r2SCAN-D4//ωB97X-D3(BJ) run on gas-phase dissociative electron attachment e⁻ + Sn(allyl)Cl3 → Sn(allyl)Cl2 + Cl⁻ (remark: not checked against measurements) finished: thermochemical threshold energy at 0 K = -0.15 eV
r2SCAN-D4//ωB97X-D3(BJ) run on ion-pair production in the gas phase (e + AlHFCl → AlHF⁺ + Cl⁻ + e) (remark: not checked against measurements) finished: thermochemical threshold energy at 0 K = 9.35 eV
B2GP-PLYP-D3(BJ)//ωB97X-D3(BJ) run on dissociative ionization of gas-phase CF3CH2OH by electron impact to give CF3CHOH⁺ + H + 2e⁻, parent molecule: 2,2,2-trifluoroethanol (remark: this method's mean absolute error is over its lab check's limit) finished: thermochemical threshold energy at 0 K = 12.21 eV
CCSD(T)//ωB97X-D3(BJ) run on Br atom elimination from SiHBr upon gas-phase electron capture to leave the SiH⁻ anion (remark: not checked against measurements) finished: thermochemical threshold energy at 0 K = 2.45 eV
ωB97M-V//ωB97X-D3(BJ) run on the gas-phase dissociative electron attachment e⁻ + n-C5H12 → nBu + CH3⁻, parent molecule: pentane (remark: not checked against measurements) finished: thermochemical threshold energy at 0 K = 3.73 eV
ωB97M-V//ωB97X-D3(BJ) run on the gas-phase dissociative ionization e⁻ + Ta(O)Me2 → Ta(O)Me⁺ + CH3 + 2 e⁻ (remark: not checked against measurements) finished: thermochemical threshold energy at 0 K = 10.74 eV
ωB97M-V//ωB97X-D3(BJ) run on gas-phase ion-pair formation e⁻ + Sn(CH2SiMe3)Cl3 → Sn(CH2SiMe3)Cl2⁺ + Cl⁻ + e⁻ (remark: not checked against measurements) finished: thermochemical threshold energy at 0 K = 7.50 eV
B2GP-PLYP-D3(BJ)//ωB97X-D3(BJ) run on the gas-phase dissociative electron attachment e⁻ + GaMe(OtBu) → Ga(OtBu) + CH3⁻ (remark: not checked against measurements) finished: thermochemical threshold energy at 0 K = 0.91 eV
ωB97M-V//ωB97X-D3(BJ) run on gas-phase dissociative ionization e⁻ + Sn(vinyl) → Sn⁺ + C2H3 + 2 e⁻ (remark: not checked against measurements) finished: thermochemical threshold energy at 0 K = 9.69 eV
B2GP-PLYP-D3(BJ)//ωB97X-D3(BJ) run on gas-phase electron-impact dissociative ionization PbOCl2 + e⁻ → PbOCl⁺ (rearranged) + Cl + 2e⁻ (remark: not checked against measurements) finished: thermochemical threshold energy at 0 K = 9.99 eV
ωB97M-V//ωB97X-D3(BJ) run on ZrCl3⁺ + OCH2CF3 + 2e⁻ channel in electron ionization of gas-phase ZrCl3(OCH2CF3) (remark: not checked against measurements) finished: thermochemical threshold energy at 0 K = 12.84 eV
CCSD(T)//ωB97X-D3(BJ) run on the gas-phase dissociative ionization e⁻ + SiCl(OH) → Si(OH) + Cl⁺ + 2 e⁻ (remark: not checked against measurements) finished: thermochemical threshold energy at 0 K = 17.51 eV
r2SCAN-D4//ωB97X-D3(BJ) run on gas-phase ion-pair formation e⁻ + HfCl2(OMe) → HfCl(OMe)⁺ + Cl⁻ + e⁻ (remark: not checked against measurements) finished: thermochemical threshold energy at 0 K = 8.46 eV
ωB97M-V//ωB97X-D3(BJ) run on the gas-phase dissociative electron attachment e⁻ + LaH2(OH) → LaH2 + OH⁻ (remark: not checked against measurements) finished: thermochemical threshold energy at 0 K = 3.82 eV
CCSD(T)//ωB97X-D3(BJ) run on gas-phase dissociative ionization e⁻ + Al(OMe)3 → Al(OMe)2 + OCH3⁺ (rearranged) + 2 e⁻ (remark: not checked against measurements) finished: thermochemical threshold energy at 0 K = 12.11 eV
PBE0-D3(BJ)//ωB97X-D3(BJ) run on the gas-phase ion-pair formation e⁻ + GeMe3(O2CH) → GeMe2(O2CH)⁺ + CH3⁻ + e⁻ (remark: not checked against measurements) finished: thermochemical threshold energy at 0 K = 9.52 eV
B2GP-PLYP-D3(BJ)//ωB97X-D3(BJ) run on gas-phase dissociative ionization e⁻ + SiBr(NMe2) → SiBr⁺ + NMe2 + 2 e⁻ (remark: not checked against measurements) finished: thermochemical threshold energy at 0 K = 11.23 eV
r2SCAN-D4//ωB97X-D3(BJ) run on reaction BH2(CF3)(g) + e⁻ → BH(CF3)(g) + H⁻(g) (remark: not checked against measurements) finished: thermochemical threshold energy at 0 K = 3.67 eV
ωB97M-V//ωB97X-D3(BJ) run on gas-phase dissociative ionization e⁻ + SiH3(OiPr) → SiH2(OiPr)⁺ + H + 2 e⁻ (remark: not checked against measurements) finished: thermochemical threshold energy at 0 K = 10.60 eV
B2GP-PLYP-D3(BJ)//ωB97X-D3(BJ) run on gas-phase dissociative ionization e⁻ + InMe2(tBu) → InMe2⁺ + tBu + 2 e⁻ (remark: not checked against measurements) finished: thermochemical threshold energy at 0 K = 7.99 eV
B2GP-PLYP-D3(BJ)//ωB97X-D3(BJ) run on the gas-phase dissociative electron attachment e⁻ + RuI2(CO)3 → RuI(CO)3⁻ + I (remark: not checked against measurements) finished: thermochemical threshold energy at 0 K = -1.11 eV
CCSD(T)//ωB97X-D3(BJ) run on gas-phase dissociative ionization e⁻ + cyclohexene → C6H9⁺ (SMILES [CH]1C=CCCC1) + H + 2 e⁻ finished: thermochemical threshold energy at 0 K = 10.60 eV
PBE0-D3(BJ)//ωB97X-D3(BJ) run on FeOCl + Cl⁺ + 2e⁻ channel in the electron ionization of gas-phase FeOCl2 (remark: not checked against measurements; the double hybrid and the other functionals disagree; a ground state's spin is unsure) finished: thermochemical threshold energy at 0 K = 15.29 eV
PBE0-D3(BJ)//ωB97X-D3(BJ) run on gas-phase dissociative ionization e⁻ + RuMe → Ru⁺ + CH3 + 2 e⁻ (remark: not checked against measurements; an atom's spin-orbit lowering may be too small) finished: thermochemical threshold energy at 0 K = 9.54 eV